Simulation summary

Q: What does linear response in PBEsol give for ThHg3 in P6_3/mmc, no. 194?
A: The electron-phonon coupling constant λ is 0.42.